Simulation summary

At the PBEsol level, RuCoAl2 (P4/mmm) shows a density of states within about 0.2 eV of the Fermi level of 0.537 states/eV per atom and a mean Fermi velocity of 4.067 10⁵ m/s. At the r²SCAN+rVV10 level, Tl2CdSnTe4 (100) (#121) (4.3 Å film) shows an electron affinity of 4.5 eV. According to Stillinger-Weber (force field), ordered CdTe0.75S0.25 (#215) has a shear modulus (Hill average) of 23.25 GPa, a Young's modulus (Hill average) of 59.78 GPa, an energy of mixing from CdTe and CdS in the F-43m structure of 23.63 meV/atom, a Poisson's ratio (Hill average) of 0.286, a longitudinal speed of sound in a polycrystal of 3.689 km/s and a transverse speed of sound in a polycrystal of 2.021 km/s. At the SCAN level, the (11-20) surface of CsCrS2 (R-3m) (7.3 Å film) (remark: doubtful: it includes the strain energy of another functional's geometry) shows a surface energy of 0.4 J/m². At the PET-MAD-S 1.6 (machine-learned potential) level, TiSi (100) (#65) (3.6 Å film) shows a surface energy of 1.7 J/m². According to rev-vdW-DF2, a neutral Ta-on-W antisite in TaWTe4 (P-6m2) (24-atom cell, from the pure elements) has a formation energy of -0.8 eV. At the RPBE level, Fe2GaN3 (010) (#44) (18.9 Å film) (remark: doubtful) shows a work function of 5.4 eV. At the PBEsol level, HfTiCSi (#31) shows a volume of 13 Å³ per atom. At the PBEsol level, a neutral Si interstitial in GeSi11 (Cm) (36-atom cell, Si-rich) (remark: doubtful) shows a formation energy of 2.8 eV. At the PW91 level, tetragonal BaWO4 (001) (6.5 Å film) shows an electron affinity of 2.3 eV. According to LDA, BiAuO3 (010) (#40) (19.8 Å film) has an electron affinity of 5.1 eV. At the r²SCAN+D3(BJ) level, AlB5N5As (#1) shows a lattice constant a of 2.520 Å, a lattice constant b of 6.666 Å, a lattice constant c of 9.076 Å, a density of 2.531 g/cm³, a mean distance to the nearest neighbour of 1.529 Å and a mean distance from Al to its nearest neighbour of 1.843 Å. According to PBEsol, the (100) surface of Al2GaAs3 (I-4m2) (6.0 Å film) has an electron affinity of 5.1 eV. According to PBEsol, a sheet of Bi2BrI3Cl2 has a calculated band gap of 2.7 eV. At the PBEsol level, MgCdZnO3 (100) (#44) (8.3 Å film) shows an electron affinity of 4.5 eV. At the PBE level, TaN (10-10) (#189) (12.0 Å film) shows a density of states within about 0.2 eV of the Fermi level of 0.351 states/eV per atom. According to PBE, W2MoSi6 (001) (#21) (13.2 Å film) (remark: doubtful: it includes the strain energy of another functional's geometry) has a surface energy of 2.0 J/m². According to LDA, PtNiTe2 (11-20) (#160) (5.8 Å film) has a work function of 5.0 eV. At the r2SCAN level, neutral germanium on the silicon site (next to 3 Ge and 1 Sn) in SnGeSi (#156) (24-atom cell, from the pure elements) shows a formation energy of -0.2 eV. At the PBEsol level, the (11-20) surface of InGaP2 (P3m1) (4.0 Å film) shows an ionization potential of 5.7 eV. According to LDA, a sheet of ordered W0.5Mo0.5Te2 (#8) (1 layer) has an ionization potential of 5.0 eV. According to PBE, TaNbO5 (#38) has a mean distance from Nb to its 6 nearest neighbours of 2.012 Å. At the PET-MAD-S 1.6 (machine-learned potential) level, In4O3Te3 (#8) shows a volume of 23 Å³ per atom. According to PBEsol, Mn4Pt5Ni7 (Cmm2) has a calculated band gap of 0.0 eV.